Simulation summary

monoclinic Sr2CaWO6, point defect La_Sr
functional: r²SCAN with HSE06 band edges
remark: further charges may be stable
full width at half maximum of the emission band at 300 K for hole capture at charge 0: 0.66 eV